Calculated properties

SrPb2Te2Se (C2/m); PBEsol; hole effective mass mh* harmonically averaged over directions: 0.308 m₀; SrPb2Te3–SrPb2Se3 mixing energy (P-3m1 endmembers as reference): 4.784 meV per atom
Co1 Nb1 Ru1, (11-20)-cut slab, ca. 8 Å thick, outermost cobalt exchanged for copper; optPBE-vdW; density of states within about 0.2 eV of the Fermi energy: 0.864 states/eV per atom
(100)-oriented Ge4 Ti3 Zr2 surface (P2_1/c, No. 14), film 13.0 angstroms in thickness; HISS; workfunction: 4.9 eV
(001)-oriented Rh1 Ti2 surface (I4/mmm, No. 139), film 9.7 angstroms in thickness; r2SCAN+D3(BJ)-ATM; surface energy per unit area: 3.1 J m-2
(11-20)-oriented Au1 Ba2 P1 surface (R3m, No. 160), film 9.1 angstroms in thickness; HSE06; calculated band gap: 1.0 eV
ZnV2O6 (Amm2), (110) surface, 7.4 Å film; PBEsol; EA: 5.6 eV
Au5 Ni1, (100)-cut slab, approximately 13 Å in thickness, {100}-oriented in the parent tetragonal frame, silver in place of the outermost gold; r2SCAN; density of states within about 0.2 eV of the Fermi energy: 0.456 states/eV per atom
Ni1 Sb3 Zr5 (P6_3/mcm, No. 193), gold substituting for nickel, 1 in every 4 substituted; PBEsol; density of states within about 0.4 eV of the Fermi energy: 0.639 states/eV per atom
S3 Sn2 Te1 (Pmc2_1, No. 26), atomically thin sheet, number of layers: 1; r2SCAN (remark: doubtful: it includes the strain energy of another functional's geometry); formation energy per atom: -0.3 eV/atom
KHfO3 (C2/m), neutral O vacancy (3-fold site), 40-atom cell; PBEsol (remark: doubtful); calculated largest Eg near the Fermi energy: 1.716 eV
KMgCuSe2 (P2/c); HSE06; calculated band gap: 3.3 eV
As2 Cs2 Hg1 K2 (R-3m, No. 166), neutral arsenic vacancy defect, 28-atom cell, chemical potentials of the pure elements; PBEsol; formation energy: 1.8 eV
Ca2PtAs2 (C2/m), (001) surface, 9.6 Å film; r2SCAN; mean nearest-neighbor separation: 2.714 angstrom; film thickness t from the outermost nuclear positions: 7.908 angstrom; shortest interatomic distance: 2.509 angstrom
Y2SnN (R-3m), (11-20) surface, 7.0 Å film; r2SCAN; surface energy per unit area: 1.2 J m-2
(001)-oriented Ca3 Ga1 In1 surface (Cmcm, No. 63), film 10.5 angstroms in thickness; PBEsol; density of states within about 0.2 eV of the Fermi energy: 0.660 states/eV per atom
(11-20)-oriented Ba4 Ca1 Te5 surface (R-3m, No. 166), film 9.6 angstroms in thickness; r2SCAN; EA: 2.3 eV